Simulation summary

| Compound | Space group | System | Method | Remark | Result |
|---|---|---|---|---|---|
| Si (silicon) | Fd3̄m, #227 | brittle cleavage along a (111) sheet of In solutes occupying Si lattice sites, 1.95 In per nm² or 1 per 4 primitive cells of the plane, neutral cell, cut between atomic planes 2.36 Å apart, with In on the relaxed surface after cleaving | DFT-r2SCAN | may depend on the slab's thickness; may be a surface state | depth of the highest filled level below the vacuum level (of the face with In) 4.27 eV |
| the reaction 1/4 Ni2Si(s) + SiHCl3(g) → 1/2 NiSi(s) + 3/4 SiCl4(g) + 1/2 H2(g) | - | - | optB88-vdW//rev-vdW-DF2 | not checked against measurements | electronic reaction energy -0.07 eV; reaction free energy with each gas at 1 bar (200 °C) -0.13 eV; reaction free energy with each gas at 1 bar (300 °C) -0.14 eV; reaction free energy with each gas at 1 bar (400 °C) -0.15 eV |
| gas-phase reaction HfCp2Cl2 + Si(OH)3(Si(OH)3) → Hf(Si(OH)3)Cp2Cl + SiCl(OH)3 | - | second reactant: a molecular model of an oxygen vacancy, which is an Si-Si bond; surface modeled: silica | ωB97M-V//ωB97X-D3(BJ) | another of the model's groups binds in the highest saddle, which may lie too low | Eckart tunneling factor at the highest transition state (100 °C) 1; Eckart tunneling factor at the highest transition state (200 °C) 1; Eckart tunneling factor at the highest transition state (300 °C) 1; Eckart tunneling factor at the highest transition state (400 °C) 1 |
| Ge(100)-(2×1) with 0.5 ML SH and 0.5 ML H (one of each on every dimer, SH all on one side of the row) | - | band of the torsion of SH bonded to Ge (one mode per cell), 1.3 nm² cell | r²SCAN+rVV10 | - | harmonic wavenumber 313 cm-1; harmonic wavenumber with D in place of H 227 cm-1 |
| aqueous hydrolysis step [Si(C₂O₄)(OH)₃]⁻ + H₂O → [Si(C₂O₄)(OH)₄]²⁻ + H⁺ | - | ligand, in any protonation state: oxalate | ωB97M-V/SMD//B3LYP-D4 with no outer waters and a literature proton hydration energy | this method missed its lab check; the method's mean absolute error on like measurements is 4.1 log units | pKa at 25 °C 12.2; standard Gibbs energy of reaction at 25 °C 69.7 kJ/mol |
| bare α-Al2O3(0001) | - | N atom (in C4H12NSi; bonded to 2 C and Si, and to Al of the surface) of reacted SiMe2(NMe2)2 (split into C4H12NSi (on Al and O) and C2H6N (on Al)), coverage 0.73 per nm² | r²SCAN+rVV10 | other products may be lower | bond length N-C 1.49 Å; bond length N-Si 1.88 Å; bond length N-Al (to the surface) 1.92 Å; height above the adsorbate-free surface's top heavy atom 2.1 Å |
| Ta₂N (ditantalum nitride) | P3̄1m, #162 | Ta vacancy diffusion, self-diffusion, rich limits set by the pure elements or spontaneous vacancies, ignoring other compounds | optB86b-vdW on r²SCAN geometries | the same calculation in r2SCAN missed its lab check; diffusion in real samples may be far faster | activation energy of diffusion with equilibrium vacancies (Ta-rich) 6.23 eV; activation energy of diffusion with equilibrium vacancies (N-rich) 4.68 eV |
| bare Ru(0001) | - | reaction Ru(dmbd)(CO)3 → Ru(dmbd)(CO)2* + CO* (Ru(dmbd)(CO)3 = tricarbonyl(2,3-dimethylbutadiene)ruthenium) at a full inhibitor layer of (dimethylamino)trimethylsilane (bound by SiMe3(NMe2) → SiC5H14N* + ½ H2; 1.9 per nm²), 1.57 nm² cell | optB88-vdW//r²SCAN+rVV10 | not checked against measurements; the inhibitors move aside, over an unknown barrier | reaction energy (from the separated reactants to the adsorbed products) -1.88 eV |
| polar orthorhombic zirconium oxide | - | substitutional Cl impurity at the O site, on the 4a site with 3 Zr + 1 O neighbours at a mean 2.23 Å | DFT-HSE06 | the carriers may be the host's own; may be too deep; a charge may not be stable; this method missed its lab check on levels | emission width at 300 K (hole capture at charge 0) 0.59 eV |
| LaF₃ bulk phase | P-3c1 | etch reaction LaF3(s) + 3 CH3OH(g) → La(OCH3)3(g) + 3 HF(g) | RPBE//r²SCAN+rVV10 | only r2SCAN+rVV10 has a lab check's verdict | overall reaction energy per atom removed 4.43 eV |
| Pb₂ZrTiO₆ (PZT 50/50) | R3m, #160 | substitutional W impurity at the Zr site, with the pure elements as reservoirs | DFT-HSE06 | a hybrid suits this metal reservoir poorly; not checked against measurements | formation energy with Fermi level in mid gap 3.35 eV; most stable charge with Fermi level in mid gap 2 e; formation energy with Fermi level at valence band top (charge +2) -0.58 eV; formation energy with Fermi level at valence band top (charge +1) 2.42 eV; formation energy with Fermi level at valence band top (charge 0) 5.69 eV |
| rhombohedral BaTiO3 | R3m | Sr on Ti's site | DFT-r2SCAN | - | distance from the Sr atom to its nearest neighbour, O (charge -1) 2.28 Å; displacement of the Sr atom from the lattice site (charge -1) 0.08 Å; distance from the Sr atom to its nearest neighbour, O (charge -2) 2.27 Å; displacement of the Sr atom from the lattice site (charge -2) 0.10 Å |
| bare Cu(100) | - | surface Cu atom (bonded to H and 8 Cu, and to Si of the adsorbate; 0.1 Å above the adsorbate-free surface's top heavy atom; Cu-Cu 2.45 to 2.68 Å, Cu-adsorbate Si 2.41 Å) beside reacted SiH4 (split into SiH2 (on Cu) and 2 × H (on Cu)), coverage 0.99 per nm² | r²SCAN on r²SCAN+rVV10 geometries | other products may be lower | Bader charge of Cu (ground state) 0.08 e; Bader charge of Cu (with the core hole, counting its charge) 0.57 e |
| [Ta(C₂H₃O₂)₂(OH)₃] in aqueous solution | - | pentagonal bipyramidal, singlet, ligand bound by 4 carboxyl O; ligand, in any protonation state: acetate | B3LYP-D4/C-PCM with 12 explicit outer waters | - | mean bond length from Ta to the ligand's carboxyl O 2.231 Å; mean bond length from Ta to hydroxide 1.913 Å; number of hydrogen bonds donated to the outer waters 3; number of hydrogen bonds accepted from the outer waters 6 |
| RhAl (rhodium aluminide) | Pm3̄m, #221 | substitutional Si impurity at the Al site | DFT-PBEsol | not checked against measurements | formation energy relative to that of Si's most stable site (extreme Rh-rich limit, where a native defect costs no energy) 0.00 eV; formation energy relative to that of Si's most stable site (extreme Al-rich limit, where a native defect costs no energy) 0.00 eV; formation energy relative to that of Si's most stable site (chemical potentials midway between their two extremes) 0.00 eV |
| Te-alloyed polar Pca2₁ HfO₂ with Te on 3.12% of cation sites | - | stress-free, one quasi-random Hf31TeO64 cell | r²SCAN+rVV10 | - | mean static permittivity (at fixed strain) 21.8; static permittivity along the long axis a (at fixed strain) 20.0; static permittivity along b (at fixed strain) 23.6; static permittivity along the polar axis c (at fixed strain) 21.7 |